{"formula": "benzene adsorbed on bare monoclinic HfO2(-111)", "case": "associative (non-dissociative) adsorption at 0.76 nm⁻²", "xc": "r²SCAN+rVV10", "shortest C_ads–Hf_surf bond distance [angstrom]": 3.01}